DFT results

NbV2Mo (Pmma)
functional: r2SCAN meta-GGA
first-neighbor distance r(V–V): 2.44 Å
minimum niobium–molybdenum bond distance d<sub>min</sub>: 2.70 Å
minimum vanadium–molybdenum bond distance d<sub>min</sub>: 2.70 Å

HfAgZn<sub>2</sub> (#63)
functional: r2SCAN meta-GGA
first-neighbor distance r(Zn–Zn): 2.45 Å
minimum silver–zinc bond distance d<sub>min</sub>: 2.57 Å
minimum hafnium–silver bond distance d<sub>min</sub>: 2.85 Å

Y<sub>3</sub>Ni<sub>2</sub> (#65)
functional: r2SCAN meta-GGA
first-neighbor distance r(Ni–Ni): 2.57 Å
minimum yttrium–nickel bond distance d<sub>min</sub>: 2.82 Å

Eu<sub>3</sub>(SeO<sub>3</sub>)<sub>2</sub>Cl<sub>2</sub> (#5)
functional: r2SCAN meta-GGA
minimum selenium–oxygen bond distance d<sub>min</sub>: 1.68 Å
minimum europium–oxygen bond distance d<sub>min</sub>: 2.47 Å
minimum europium–chlorine bond distance d<sub>min</sub>: 3.01 Å